We ran PBEsol on Hf2PtAu(001) (space group P21/m, monoclinic) (12.6 Å slab) and found that its density of states within about 0.2 eV of the Fermi energy is 0.699 states/eV per atom. When Ti2Ga3(110) (space group P4/m, tetragonal) (17.6 Å slab) is calculated with LDA, the density of states within about 0.2 eV of the Fermi energy is 0.702 states/eV per atom. When ScMnGe(001) (space group P4/nmm, tetragonal) (6.7 Å slab) is calculated with r2SCAN, the density of states within about 0.2 eV of the Fermi energy is 0.361 states/eV per atom, the DOS spin polarization near EF is -74.91 % and the maximum site-projected spin moment is 3.900 μB. We ran rev-vdW-DF2 on a (110)-oriented slab of CaNbRh2 (around 9 Å in thickness, indices relative to the ordered structure's axes, outermost Ca exchanged for Sr) and found that its density of states within about 0.2 eV of the Fermi energy is 0.810 states/eV per atom. When V11Mo(001) (space group Immm, orthorhombic) (6.3 Å slab) is calculated with vdW-DF3-opt2, the density of states within about 0.2 eV of the Fermi energy is 1.595 states/eV per atom. When PdAuIn(11-20) (space group R-3m, rhombohedral) (4.4 Å slab) is calculated with PBEsol, the density of states within about 0.2 eV of the Fermi energy is 0.545 states/eV per atom. When a (110) film of YPdNiIn (about 9 Å thick) is calculated with HISS+SOC, the density of states within about 0.2 eV of the Fermi energy is 0.438 states/eV per atom. We ran HSE03 on the (10-10) surface of Zr8NO2 (space group P-3m1) (17.5 Å film) and found that its density of states within about 0.2 eV of the Fermi energy is 0.629 states/eV per atom. When a sheet of Hf3TaSe8 (space group P2/m) (1 layer) is calculated with MS-B86bl, the density of states within about 0.2 eV of the Fermi energy is 0.292 states/eV per atom. When Ca2Rh(111) (space group Fm-3m, cubic) (11.8 Å slab) is calculated with r2SCAN, the density of states within about 0.2 eV of the Fermi energy is 0.853 states/eV per atom. We ran PBEsol on the (010) surface of Ru2CuAl3 (space group Cmmm) (12.5 Å film) and found that its density of states within about 0.2 eV of the Fermi energy is 0.357 states/eV per atom. We ran r2SCAN on a (110)-oriented slab of Sc4RhGa3 (approximately 9 Å thick, with Al on the outermost Ga sites) and found that its density of states within about 0.2 eV of the Fermi energy is 0.630 states/eV per atom. We ran PBEsol on HfNi6Ge6(10-11) (space group P6/mmm, hexagonal) (11.4 Å slab) and found that its density of states within about 0.2 eV of the Fermi energy is 0.741 states/eV per atom. When the (100) surface of YPt2GaGe (space group P4/nmm) (8.3 Å film) is calculated with r2SCAN+SOC (remark: doubtful), the density of states within about 0.2 eV of the Fermi energy is 0.437 states/eV per atom. When a (100)-oriented slab of platinum silicide (PtSi) (approximately 8 Å thick, with Ge on the outermost Si sites) is calculated with PBEsol, the density of states within about 0.2 eV of the Fermi energy is 0.435 states/eV per atom. We ran r2SCAN+SOC on Sc3VRu4(110) (space group P4/mmm, tetragonal) (10.9 Å slab) and found that its density of states within about 0.2 eV of the Fermi energy is 0.578 states/eV per atom.